DFT results

distrontium silicate in I4/mmm / HSE / calculated band gap: 5.78 eV
Mg3CuS3Se in Cm, on the lattice of Mg3CdS3Se / LDA / calculated band gap: 0.00 eV
Al6P2AsSb3 in P3m1, (11-20) biaxial strain, ε = +1.5% / HISS / calculated band gap: 1.17 eV
Au2Te2S in C2/m / HISS+SOC (remark: doubtful) / calculated band gap: 0.24 eV
BaCu2O2 in I41/amd / HSE / calculated band gap: 2.58 eV
Sr2BeN2 in I4/mmm / DD-RSH-CAM / calculated band gap: 2.36 eV
InGa5B2Sb8 in R3m / HISS+SOC (remark: doubtful: so small a gap may close between the k-points) / calculated band gap: 0.05 eV
RbKAuAs in P21/m, (010) biaxial strain, ε = -1.5% / DSH / calculated band gap: 2.03 eV
NbS2IBr in P-1 / DD-PBE0+SOC / calculated band gap: 2.46 eV
CsKPbF6 in P312 / CAM-B3LYP / calculated band gap: 8.98 eV
Al2Ir in C2/m / GGA-PBEsol / calculated band gap: 0.00 eV
MoSi2-type Ti2Pd in I4/mmm / PBEsol+SOC / calculated band gap: 0.00 eV
Ag2TeI6 in R-3 / RS-DDH / calculated band gap: 2.45 eV
paramontroseite VO2 in Pnma / HSE (remark: doubtful) / calculated band gap: 1.20 eV [observed: VO2 (P21/c): band gap = 0.6 eV (298 K)]
HfTiBS in P63mc / HSEsol+SOC / calculated band gap: 0.00 eV
BeMg3S3Se in R3m / revM06 / calculated band gap: 5.24 eV